gaseous CF3CH2, name: 2,2,2-trifluoroethyl radical by binary-encounter-Bethe (BEB) theory on Hartree-Fock orbitals with an ωB97M-V threshold (remark: not checked against measurements) → total electron impact ionisation cross-section at 12 eV 0.0709 Å², total electron impact ionisation cross-section at 15 eV 0.225 Å², total electron impact ionisation cross-section at 20 eV 0.782 Å², total electron impact ionisation cross-section at 30 eV 2.69 Å², total electron impact ionisation cross-section at 50 eV 4.99 Å², total electron impact ionisation cross-section at 70 eV 5.97 Å²
intermetallic Al3Sc [Pm-3m], suspended (111)-oriented film, 0.71 nm in thickness,, slab of 3 atomic layers, ordered F adlayer (3.5 atoms/nm²) on the top surface, 300 K, transport along [1-21] by r2SCAN meta-GGA (remark: not checked against measurements) → ballistic conductance per unit width for a Fermi level shift of -0.2 eV 3.14 G₀/nm, ballistic conductance per unit width for a Fermi level shift of -0.1 eV 2.45 G₀/nm, ballistic conductance per unit width for a Fermi level shift of +0.1 eV 3.42 G₀/nm, ballistic conductance per unit width for a Fermi level shift of +0.2 eV 3.65 G₀/nm
InF3(01-12), reaction In* + 3 F* + Ga(NMe2)3(g) → In vacancy + InF2(NMe2)(g) + GaF(NMe2)2(g) at a top In atom (originally bonded to 6 F), 1.17 nm² cell by HSE06-D3(BJ)//r2SCAN+rVV10 (remark: r2SCAN+rVV10 missed its lab check on which materials etch) → overall reaction energy per atom removed 4.50 eV
InGaZnO4 (amorphous, quench rate = 3 K/ps), O atom (bonded to 3 Ga at 1.90 to 1.98 Å), sample 3, generated by quenching, no defect introduced by LAK on r2SCAN geometries (remark: such values missed their lab check; a learned potential made the glass) → C_Q (e²qQ/h) of ¹⁷O 3.13 MHz
Mo(110) with a terrace F density of 8.0 per nm², etch step *MoF3 + *F → MoF4(g) (the Mo is an adatom, and takes F from the terrace), cell area 1.12 nm² by r2SCAN+rVV10 (remark: not checked against measurements; the open-shell product is less sure) → overall activation energy with desorption included, taken as the largest climb from any state to a later one 4.07 eV
Ru [P63/mmc], cleavage along the (0001) plane, interlayer spacing 2.13 Å at the cleavage plane by r2SCAN+rVV10 on r2SCAN geometries (remark: not checked against measurements) → relaxed work of separation W_sep in the 1×1 surface cell (both surfaces combined) 6.50 J/m2, unrelaxed work of separation (both surfaces combined) 6.70 J/m2, rigid-block cohesive strength estimated at the separation of maximum traction in r2SCAN 42.1 GPa
Si-I, vanadium substitutional, charge 0, spin 1/2, about D2d symmetry, nucleus: V with 4 Si at 2.45 to 2.46 Å, part of the defect and with the most spin by r2SCAN on HSE06 geometries (remark: transition-metal guests' couplings missed their lab check; the ground state is unsure; sensitive to the k-mesh; the orbital term is left out, and may be large) → A_iso(⁵¹V) 69.5 MHz, axial anisotropy (A∥ − A_iso)/2 of the ⁵¹V hyperfine tensor -59.5 MHz
alpha-cristobalite SiO2 (101) surface carrying 4.9 × 10¹⁴ single silanols/cm², band of the bend of OH bonded to Si (the lower in wavenumber of 2 such; one mode per cell) at the reacting site after the step O-SiH3* + H2O → O-SiH2(OH)* + H2 (earlier: SiH3(NiPr2) binds at O-H and loses NiPr2 as HNiPr2), simulation cell of 1.6 nm² by r2SCAN+rVV10 (remark: not checked against measurements; the product may have lower forms) → out-of-plane IR intensity per cell 25 km/mol
monoclinic HfO2(-111) ALD starting surface with 2.3 terminal hydroxyls and 2.3 bridging hydroxyls (OH) per nm², reaction O-H* + O-Hf(NEtMe)3* → (O)2Hf(NEtMe)2* + HNEtMe (later ligand exchange; following O-H* + Hf(NEtMe)4 → O-Hf(NEtMe)3* + HNEtMe; the grafted Hf is bonded to two O of the surface), surface supercell of 1.31 nm² by transition-state theory on HSE06-D3(BJ)//r2SCAN+rVV10 (remark: r2SCAN+rVV10 missed its lab check on barriers; a higher saddle may lie on the way; the products lie above the transition state) → base-10 logarithm of the barrier-crossing rate constant in s⁻¹ at 100 °C -1.6, base-10 logarithm of the barrier-crossing rate constant in s⁻¹ at 200 °C 1.6, base-10 logarithm of the barrier-crossing rate constant in s⁻¹ at 300 °C 3.7, base-10 logarithm of the barrier-crossing rate constant in s⁻¹ at 400 °C 5.1
bare Cu(111) vs. methylated a-SiO2 as a SiOCH model (2.8 nm⁻² Si-CH3, 1.4 nm⁻² OH), initial uptake of dicarbonyl(cyclopentadienyl)(ethyl)ruthenium after the inhibitor (dimethylamino)trimethylsilane (100 Pa; a layer with a one-molecule gap in each cell wherever it stays, which leaves SiOCH with none), precursor gas at 10 Pa by transition-state theory on r2SCAN+rVV10 (no better than guessing on published processes) (remark: this method missed its lab check on sticking probabilities; first steps on ideal surfaces, not a film's selectivity; one patch of a glass that a learned potential made; the limits are for a further step that takes 1 s or no time; the slab may have a lower form; this approach missed its lab check on selectivity; uptake on Cu(111) may be too low) → lower bound on log10 of the ratio of uptake rates, Cu(111) to SiOCH, at 150 °C 10.4, lower bound on log10 of the ratio of uptake rates, Cu(111) to SiOCH, at 250 °C 5.3, lower bound on log10 of the ratio of uptake rates, Cu(111) to SiOCH, at 350 °C 3.7, maximum log10 ratio of uptake rates, Cu(111) over SiOCH, at 150 °C (upper bound) 15.0, maximum log10 ratio of uptake rates, Cu(111) over SiOCH, at 250 °C (upper bound) 12.2, maximum log10 ratio of uptake rates, Cu(111) over SiOCH, at 350 °C (upper bound) 10.0
a-ZrO2, one Ar atom, at the bottleneck in one periodic cell, closest contact 2.59 Å between Ar of the gas and O of the glass, opening centred 2.23 Å from the nearest atom of the undisturbed structure by PBE0-D3(BJ) on r2SCAN+rVV10 geometries (remark: not checked against measurements; a learned potential made the glass; bonds of the glass change; what the saddle joins is unconfirmed; the barrier is only a lower bound for its path) → percolation barrier for permeation through the glass, measured from the free gas 5.12 eV, Ea for diffusion (highest transition state on the easiest route through the glass vs. the most stable site) 3.91 eV
Sb substituting for Si at the coincidence interface of tetragonal WSi2(110) with Ta-terminated WC-type TaN(0001), substituting on the most compressed Si site, one solute atom per 0.71 nm², matched at 4:9 surface cells, rotated by 0.2°, TaN strained by 3.1% and 2.3% by r2SCAN meta-GGA (remark: not checked against measurements; an idealized interface, with no sites tried inside the TaN) → E_seg vs. substitutional solute in bulk WSi2 (E_seg < 0: segregation favored) 0.17 eV
step in which adsorbed WF6 and adsorbed SiI3 react to give adsorbed WF5 and adsorbed SiFI3 on Si-terminated tetragonal WSi2(112) by optB88-vdW//rev-vdW-DF2 (remark: this method puts whole depositions too far uphill) → reaction energy for separately adsorbed reactants and products 0.24 eV
non-crystalline In–Ga–Zn oxide with [In]:[Ga]:[Zn] = 1:1:4, O atom (bonded to 4 Zn; 3.67 Å from the defect) at interstitial H (charge -1; as a hydroxyl; nearest metals Zn at 2.2 Å, Zn at 2.3 Å, In at 2.5 Å, Zn at 2.7 Å and Zn at 2.9 Å) by r2SCAN meta-GGA (remark: not checked against measurements; a learned potential made the glass; metals trap two of the electrons, and in HSE06 such forms are almost never as stable as charge +1; includes a lasting rearrangement of the glass; without the cell's charged background, about 0.2 eV higher per unit of positive charge; with the core hole its sign may differ) → initial-state O 1s core-level binding energy shift relative to the O average in the defect-free film -0.52 eV, initial-state chemical shift of the O 1s XPS binding energy from the same atom's defect-free value 0.06 eV
Cu ad-cluster of 6 atoms on Ag(111), without surface reaction by RPBE (remark: the same calculation in r2SCAN+rVV10 missed its lab check) → energy of the heaped or upright form less the flat-lying form 0.03 eV
wurtzite AlN with 8.33% Y on the cation sublattice, cell and ions relaxed to zero stress, one Al44Y4N48 SQS cell, single ferroelectric domain by GGA-PBEsol (remark: the same calculation in r2SCAN+rVV10 missed its lab check) → piezoelectric coefficient d33 8.7 pm/V, piezoelectric coefficient d31 -3.6 pm/V, piezoelectric coefficient d15 -3.6 pm/V, substrate-clamped piezoelectric response d33,f along c 5.99 pm/V